Calculated properties

| Crystal | Case | Method | Remark | Activation energy from the adsorbed state [eV] | ΔETS (vs. separated reactants) [eV] | Reverse barrier from the adsorbed products [eV] |
|---|---|---|---|---|---|---|
| SiO2(101) (α-cristobalite, 4.9 single silanols/nm²) | reaction O-SiMe2(OMe)* + H2O → O-SiMe2(OH)* + MeOH (co-reactant's ligand exchange; following O-H* + SiMe2(OMe)2 → O-SiMe2(OMe)* + MeOH; the grafted Si is bonded to one O of the surface), A_cell = 1.63 nm² | HSE06-D3(BJ)//r2SCAN+rVV10 with a ωB97M-V cluster correction | r2SCAN+rVV10 missed its lab check on barriers; a higher saddle may lie on the way | 1.48 | 0.70 | 1.50 |